Calculated properties

DFT-PBEsol run on monoclinic Pt4Ge2SiB (#4), (20-1) face finished: surface energy = 1.29 J/m2
r2SCAN+rVV10 run on tetragonal Cs2Cd2AsBr3 (#115) finished: volume = 35.0 Å³/atom
r2SCAN+U run on rhombohedral PrBi8Fe7(BO3)16 (#148) finished: Debye mean of the sound speeds = 3.51 km/s, highest sound speed in any direction = 7.08 km/s, lowest sound speed in any direction = 2.63 km/s, acoustic impedance of a polycrystal = 36.4 MRayl, least lattice thermal conductivity at 300 K by Cahill's model = 1.18 W/(m K)
r2SCAN+rVV10 run on monoclinic (SF6)(F2) (#12), (10-1) face finished: surface energy = 0.10 J/m2
r2SCANh run on Mg5Zn21Ga2Se28 (Cm) finished: volume = 23.5 Å³/atom
DFT-r2SCAN run on orthorhombic Y2Zn (#62), (013) face finished: work function = 3.40 eV
DFT-r2SCAN run on K6Ir2O9 (Pmmn), neutral O vacancy, O-rich finished: defect formation energy = 0.84 eV
DFT-r2SCAN run on monoclinic Hf3CoSi3 (#12), (100) face finished: work function = 3.80 eV